Crystal & Symmetry & System & Method & Remark & Result \\
\hline
HfRhGa & P$\bar{6}$2m, hexagonal & - & DFT (r2SCAN) & - & crystal density 11.77 g/cc; E$_{hull}$ (compound itself excluded from the hull) -19 meV atom⁻¹; atomisation energy per atom 5.75 eV per atom; DOS at the Fermi level 0.70 per eV per atom \\
CaFe2O4-type BaDy$_2$O$_4$ & - & - & GW (G₀W₀@r²SCAN) & 4f levels left out & computed band gap E$_g$ 5.4 eV \\
silicon monoselenide & C2/m, monoclinic & start: HSE06 & GW (G₀W₀@HSE06) & - & computed band gap E$_g$ 1.0 eV \\
(131)-oriented Pd$_{13}$B$_2$ surface & P$\bar{1}$, triclinic & - & RPBE & - & surface energy per unit area 1.2 J/m2 \\
RbYBr$_4$ & C2/c, monoclinic & - & DD-r²SCANH with spin-orbit coupling & - & DD-r²SCANH direct–fundamental gap difference E$_g$,dir − E$_g$ 0.11 eV \\
alpha-zinc phosphide & - & - & r²SCAN+rVV10 & - & elongation of the Wulff shape 1; equilibrium crystal shape (ECS) flatness 1.02; percentage of total facet area from the dominant form in the equilibrium morphology 97 %; mean specific surface energy of the Wulff polyhedron 0.59 J/m2; formation energy of a 5-nanometer particle -0.164 eV per atom; sphericity of the Wulff shape 0.86 \\
Co$_{25}$Ni$_4$ & I$\bar{4}$3m, cubic & dilute Sb dopant & DFT (r2SCAN) & - & ΔH$_{sol}$(Sb) 0.40 eV; solution energy of Sb referenced to its chemical potential at saturation 0.82 eV; ΔV per Sb atom 8.0 Å^3 \\
FeCo$_6$ & C2/m, monoclinic & dilute Nb dopant & DFT (r2SCAN) & - & ΔH$_{sol}$(Nb) 0.63 eV; solution energy of Nb referenced to its chemical potential at saturation 0.88 eV; ΔV per Nb atom 6.6 Å^3 \\